Simulation summary

- RbSbTeO6 (P312): r2SCAN mean Bader basin volume (Rb) 27.3 Å³, mean Bader basin volume (Sb) 9.3 Å³, mean Bader basin volume (Te) 8.8 Å³, mean Bader basin volume (O) 16.3 Å³
- AgScS2 (C2/m): r2SCAN mean Bader basin volume (Ag) 22.1 Å³, mean Bader basin volume (Sc) 10.0 Å³, mean Bader basin volume (S) 26.2 Å³
- AuTi4S8 (F-43m): r2SCAN mean Bader basin volume (Au) 23.1 Å³, mean Bader basin volume (Ti) 9.1 Å³, mean Bader basin volume (S) 24.8 Å³
- TiMoFe4 (F-43m): r2SCAN mean Bader basin volume (Ti) 10.1 Å³, mean Bader basin volume (Mo) 17.5 Å³, mean Bader basin volume (Fe) 12.8 Å³
- Ca3PbH2 (Cmcm): r2SCAN mean Bader basin volume (Ca) 15.8 Å³, mean Bader basin volume (Pb) 63.1 Å³, mean Bader basin volume (H) 11.6 Å³
- Sr2Rh2Sn (Fdd2): r2SCAN mean Bader basin volume (Sr) 20.1 Å³, mean Bader basin volume (Rh) 28.4 Å³, mean Bader basin volume (Sn) 28.2 Å³
- Si3CCl8 (P-1): r2SCAN+rVV10 mean Bader basin volume (Si) 4.5 Å³, mean Bader basin volume (C) 18.8 Å³, mean Bader basin volume (Cl) 31.2 Å³
- C12H8CuI2N2O4 (P21/c): r2SCAN+rVV10 mean Bader basin volume (N) 12.7 Å³, mean Bader basin volume (H) 5.9 Å³, mean Bader basin volume (Cu) 11.5 Å³, mean Bader basin volume (C) 10.0 Å³, mean Bader basin volume (O) 16.5 Å³, mean Bader basin volume (I) 48.9 Å³